Formula; Space group; Theory; Remark; ΔE_mix vs. F222 TiVSi4 and F222 TiNbSi4 [meV per atom]
orthorhombic VNbTi2Si8; C222, #21; PBEsol; doubtful: it includes the strain energy of another functional's geometry; 2.082